We ran r2SCAN on HSE06 geometries on F on the O site paired with an interstitial F atom in m-hafnium oxide (charge -1, spin 1/2, on the O site with 3 Hf at a mean 2.08 Å, about C1 symmetry, nucleus: Hf with 7 O at 2.05 to 2.26 Å, 3.42 Å from the atom with the most spin) (remark: hardly checked against measurements for such a metal; the orbital term is left out, and may be large; the isotropic part lacks core polarization) and found that its isotropic hyperfine coupling constant of ¹⁷⁷Hf is 19.3 MHz and its ¹⁷⁷Hf dipolar HFC A_dip (A∥ = A_iso + 2A_dip) is -0.53 MHz.
When Al on the Hf site paired with a missing O atom in HZO in Pc, no. 7 (polar orthorhombic phase, Hf and Zr in alternate (001) planes, charge 0, spin 1/2, on the O site with 2 Hf and 2 Zr at a mean 2.19 Å, about C1 symmetry, nucleus: Hf with 7 O at 2.07 to 2.25 Å, 3.77 Å from the atom with the most spin) is calculated with DD-PBE0 on HSE06 geometries (remark: hardly checked against measurements for such a metal; the isotropic part lacks core polarization), the isotropic hyperfine coupling constant of ¹⁷⁷Hf is 13.5 MHz and the ¹⁷⁷Hf dipolar HFC A_dip (A∥ = A_iso + 2A_dip) is 0.55 MHz.
When P on the Si site in zircon-type hafnium silicate (charge -2, spin 1/2, about C1 symmetry, nucleus: Hf with 8 O at 2.03 to 2.29 Å, 3.47 Å from the atom with the most spin) is calculated with PBEsol on HSE06 geometries (remark: this charge is never the stable one; the isotropic part lacks core polarization), the isotropic hyperfine coupling constant of ¹⁷⁷Hf is -3.81 MHz and the ¹⁷⁷Hf dipolar HFC A_dip (A∥ = A_iso + 2A_dip) is -0.33 MHz.